[PET-OMat-S (machine-learned potential)] Ga₄Al₄N₇As (space group Cm, no. 8): shear modulus (Hill average) = 86.31 GPa, Young's modulus (Hill average) = 216.8 GPa, Poisson's ratio (Hill average) = 0.256, Vickers hardness (empirical estimate) = 13.03 GPa, longitudinal speed of sound in a polycrystal = 7.490 km/s, transverse speed of sound in a polycrystal = 4.290 km/s
[PBEsol] RuCoPt₂Si₈ (space group P4mm, no. 99): density = 7.286 g/cm³, mean distance to the nearest neighbour = 2.390 Å, lattice constant a = 3.884 Å, lattice constant c = 11.71 Å, mean distance from the Pt site to its 8 nearest neighbours = 2.487 Å
[PBEsol] ordered In₀.₅Ga₀.₅Se, two-dimensional crystal, +2% biaxial strain in its plane: energy relative to the unstrained cell = 5.648 meV/atom, mean in-plane stress, positive in tension = 1.474 N/m
[r²SCAN] W2Mo2Ru3Rh (space group Pm), -2.4% uniaxial strain along [100]: volume = 14.6 Å³ per atom
[PBE] PbCaVO4 (space group I4mm) (remark: doubtful: it includes the strain energy of another functional's geometry): formation energy = -2.26 eV per atom
[RPBE] WNiGe (space group P4/nmm, no. 129) (remark: doubtful: it includes the strain energy of another functional's geometry): formation energy = 0.06 eV per atom
[PBE+D3(BJ)] TaMoS₄ (space group P6̄m2, no. 187), +1.5% biaxial strain in the (0001) plane: lattice constant a = 3.275 Å, lattice constant c = 11.96 Å, density = 6.057 g/cm³, mean distance to the nearest neighbour = 2.444 Å, shortest distance from Ta to its first shell of neighbours = 2.461 Å, longest distance from Ta to its first shell of neighbours = 2.461 Å
[r2SCAN+rVV10] WMoS₃Se (space group Cm, no. 8), +3% biaxial strain in the (100) plane, other dimensions held: hole mass (harmonic mean over directions) = 0.628 m_e